At the RPBE//r2SCAN+rVV10 level, the reaction Cu* + 2 Cl* + 2 NH3(g) → Cu vacancy + CuCl2(NH3)2(g) at a top Cu atom (originally bonded to 4 Cl) on (001) facet of CuCl₂ (surface unit cell of 1.67 nm²) (remark: not checked against measurements; a lower magnetic state may exist; its electronic state is in doubt) shows a ΔE_overall per atom removed of -0.24 eV.